Calculated properties

Mo5Ta2Ti [I4/mmm], neutral Ta vacancy defect (Vac(Ta)), 32-atom cell, from the pure elements; DFT (PBEsol); formation enthalpy 4.5 eV